Compound, Space group, Case, Theory, Electron-phonon coupling λ
Ti2Nb2C3Cl2, P-3m1, spin-orbit: if heavy, linear response in r2SCAN, 0.77